Computed values

the gas-phase dissociative ionization e⁻ + Mo(MeCp)(CO)2(NO) → Mo(MeCp)(CO)2 + NO⁺ + 2 e⁻ by B2GP-PLYP-D3(BJ)//ωB97X-D3(BJ) (remark: not checked against measurements) -> reaction threshold energy from thermochemistry at 0 K 13.35 eV
RuAl(110) (clean surface), C atom (bonded to 3 H, and to Al and 2 Ru of the surface) of intact adsorbed CH3, areal coverage of 1.00 per square nanometer by r2SCAN on r2SCAN+rVV10 geometries -> ground-state Bader charge of C -0.57 e, final-state Bader charge of C, including the core-hole charge -1.30 e, increase in the adsorbate's Bader electron population with the core hole (an overestimate of the charge transfer) 0.60
elementary step Si3H8* → SiH3SiH2SiH2* + H* on the Si-terminated (011) surface of MnP-type RhSi (axes b < a < c) by harmonic transition-state theory on RPBE//rev-vdW-DF2 (remark: it probably has a faster way to split; no saddle, as the path falls straight to the products; the reactant is unbound in this method, so this means little) -> log10(k_f/s⁻¹) at 200 °C 12.2, log10(k_f/s⁻¹) at 300 °C 12.4, log10(k_f/s⁻¹) at 400 °C 12.5
monoclinic arsenic triselenide, interstitial titanium (Ti_i) by DD-RSH-CAM (remark: a lower state may be missing; less sure for a partly filled d or f shell; this method missed its lab check) -> ε(+3/+2) − E_v 0.35 eV, E_c − ε(+3/+2) 1.84 eV, ε(+2/0) − E_v 1.29 eV, E_c − ε(+2/0) 0.89 eV
interfacial H in coherently matched Ir(111)/Ru(0001), one impurity atom per 0.77 nm² at the lowest-energy interstitial site, commensurate at 1:1 surface unit cells, relative rotation 0°, Ru slab under 0.5% and 0.5% strain by DFT-r2SCAN (remark: not checked against measurements; an idealized interface, with no sites tried inside the Ru) -> segregation energy relative to an interstitial site in bulk Ir (negative = favorable segregation) -0.37 eV
α-cristobalite SiO2(101) with a surface fluorine density of 4.9 nm⁻², etch step (*O)SiF3 + CF4(g) → *OCF3 + SiF4(g) (CF4 breaking the last Si-O back bond; once the site has reacted with 2 HF), 1.63 nm² slab model by r2SCAN+rVV10 -> highest occupied eigenvalue of the reacted slab, referenced to the vacuum level, with no gas-phase products present -9.15 eV, lowest unoccupied eigenvalue of the reacted slab, referenced to the vacuum level, with no gas-phase products present -2.24 eV, shift in the out-of-plane dipole per cell relative to the pre-step surface (positive toward vacuum, after reaction and loss of any volatile product) -0.03 e Å
α-alumina in #167, carbon–hydrogen complex (C_O–H_i), charge +1, atom: O with 1 C at 1.71 Å and 3 Al at 1.84 to 2.04 Å, 1.7 Å from the defect by DFT-r2SCAN -> ground-state Bader charge of O -1.37 e, Bader charge difference Δq of O (defective minus pristine crystal) 0.30 e
AlSc in #221, bound Cl–vacancy pair, with the vacancy on the Sc site,, 1 Al and 4 Sc around Cl, after a single Al atom has migrated from its regular site to one normally occupied by Sc by r2SCAN+rVV10 on rescaled r2SCAN geometries (remark: not checked against measurements) -> interstitial Cl–vacancy binding energy without zero-point correction (positive = attractive) 1.11 eV, E_b(Cl–vacancy) for interstitial Cl (positive = bound, incl. r²SCAN ZPE) 1.12 eV